{"formula": "Al1 B4 N5", "sg": "R3m", "case": "-2% equibiaxial strain in (10-10)", "xc": "DFT (PBE)", "electron effective mass [m_e]": 0.49}